Q: What does DFT-r2SCAN give for KAuCdS2 in P2/c?
A: The formation energy from the elements is -0.9 eV/atom.

Q: What does DFT-r2SCAN give for MgCd4SeTe4 in Imm2?
A: The electron band mass is 0.11 m_0.

Task: estimate the MACE-MPA-0 (machine-learned potential) result for Ga5Al2SbAs6 in R3m (+2% [11-20] uniaxial strain).
Answer: elastic strain energy 2.407 meV per atom and axial stress under uniaxial loading (tensile positive) 1.568 GPa

Task: estimate the SevenNet-l3i5 (machine-learned potential) result for Mn2P in P4/nmm (remark: not the ground state).
Answer: polycrystalline shear modulus in the Voigt-Reuss-Hill approximation 67.22 GPa, E_VRH 179.2 GPa, elastic constant C11 250.6 GPa, elastic constant C12 178.3 GPa, elastic constant C13 125.5 GPa and elastic constant C33 257.6 GPa

Task: estimate the TM result for NbRuIr2 in P4/mmm.
Answer: formation energy from the elements -0.5 eV/atom

Q: What does DD-r²SCANH give for CsRbTe2 in Pmc21 (+1% biaxial strain in the (001) plane)?
A: The computed VBM–CBM gap is 2.4 eV.

Task: estimate the HSE12s result for TiAs in P-6m2 (-1% (0001) biaxial strain).
Answer: lowest zone-center optical phonon frequency (negative if imaginary) 249.9 cm⁻¹

Task: estimate the DFT-r2SCAN result for Rb2CdF4 in I4/mmm.
Answer: lowest zone-center optical phonon frequency (negative if imaginary) 57.87 cm⁻¹

Q: What does PET-MAD-S 1.6 (machine-learned potential) give for YPdCd4 in F-43m (remark: without LO-TO splitting)?
A: The ω_max(Γ) is 242 cm⁻¹.

Q: What does DFT-HSE06 give for B2 VRu (-2% (111) biaxial strain)?
A: The computed VBM–CBM gap is 0.0 eV.
When unstrained VRu (CsCl type, Pm-3m) is measured, the band gap is 0 eV (a metal, no gap).

Q: What does DFT-PBEsol give for La2Ni2GeAs in P-6m2 (remark: without LO-TO splitting)?
A: The ω_max(Γ) is 245 cm⁻¹.

Q: What does DFT-r2SCAN give for ordered Mg0.5Zn0.5S in P-4m2 (-1% (001) biaxial strain)?
A: The computed lowest direct band-gap energy E_dir is 3.259 eV.

Q: What does BEEF-vdW give for Ti3VNiZn in Imm2?
A: The N(E) within ~0.4 eV of EF is 1.072 states/eV per atom.

Q: What does DFT-r2SCAN give for CuAlTe2 in R3m (+3% [1-100] uniaxial strain) (remark: without LO-TO splitting)?
A: The ω_max(Γ) is 367 cm⁻¹.

Q: What does rSCAN give for RbSbTe2 in R-3m?
A: The computed VBM–CBM gap is 0.9 eV.

Task: estimate the DFT-r2SCAN result for InGaNBi in P3m1.
Answer: mass density 7.163 g/cm3, mean NN distance 2.224 Å, unit-cell parameter a 3.458 Å, lattice parameter c 9.125 Å and mean N-site bond distance (CN = 4) 2.104 Å

Q: What does HSEsol give for In2N in R-3m (fixed Sc2N cell)?
A: The computed VBM–CBM gap is 0.0 eV.

Q: What does optB86b-vdW give for Rh2NiZn4 in I4/mmm?
A: The N(E) within ~0.2 eV of EF is 0.195 states/eV per atom.

Q: What does DFT-PBEsol give for CsRbLi2Hg2Se4 in Cmm2 (remark: without LO-TO splitting)?
A: The ω_max(Γ) is 353 cm⁻¹.

Task: estimate the PET-OMat-S (machine-learned potential) result for HfIr3 in Pm-3m (+2.25% [001]/[110] shear strain).
Answer: lowest zone-center optical phonon frequency (negative if imaginary) 117.3 cm⁻¹

Q: What does Stillinger-Weber (force field) give for Cd2Hg2ZnSe5 in Cm (-0.75% biaxial strain in the (001) plane) (remark: without LO-TO splitting)?
A: The ω_max(Γ) is 306 cm⁻¹.

Q: What does rev-vdW-DF2 give for BaSeS in Cmcm (remark: without LO-TO splitting)?
A: The ω_max(Γ) is 355 cm⁻¹.

Q: What does vdW-DF2 give for GeSiO4 in Cmmm (-0.8% biaxial strain in the (010) plane)?
A: The elastic strain energy is 2.676 meV per atom and the average in-plane normal stress (+ tensile, − compressive) is -5.455 GPa.

Task: estimate the DFT-r2SCAN result for B2PSb in R3m (+1.5% uniaxial strain along [0001]).
Answer: computed VBM–CBM gap 0.4 eV

Q: What does DFT (LDA) give for AlN in F-43m (+1.2% shear strain between [001] and [110])?
A: The elastic strain energy is 0.871 meV per atom and the shearing stress is 2.287 GPa.

Task: estimate the DFT (LDA) result for HfNiPtPd in Pmmm (fixed HfRhPtPd cell).
Answer: total magnetic moment per atom 0.0 μB per atom

Q: What does PET-MAD-S 1.6 (machine-learned potential) give for Al3PAs2 in P63mc?
A: The polycrystalline shear modulus in the Voigt-Reuss-Hill approximation is 42.62 GPa, the E_VRH is 106.9 GPa, the elastic constant C11 is 135.7 GPa, the elastic constant C12 is 49.15 GPa, the elastic constant C13 is 31.66 GPa and the elastic constant C33 is 156.9 GPa.

Task: estimate the DFT-PBEsol result for CaP3 in C2/m (remark: doubtful: the gap is so narrow that the bands may be crossed or inverted).
Answer: computed lowest direct band-gap energy E_dir 0.439 eV

Task: estimate the DFT-r2SCAN result for TaAg3 in P-6m2.
Answer: resistivity ρ at 300 K 15 μΩ cm

Q: What does optPBE-vdW give for ZnY3N in Pmmm?
A: The average volume per atom is 22 A^3/atom.

Task: estimate the DFT-PBEsol result for Y2Co2CSi2 in C2/m (at a pressure of 1.5 GPa).
Answer: average volume per atom 15 A^3/atom

Q: What does DFT (LDA) give for MnZnS2 in P-4m2?
A: The electron band mass is 0.82 m_0.